Calculated properties

formula; symmetry; theory; result
ScHf4In5; P4/mmm; r2SCAN; states at the Fermi level 0.54 per eV per atom
AcIBrF; R3m; r2SCAN+rVV10; energy of formation -2.96 eV per atom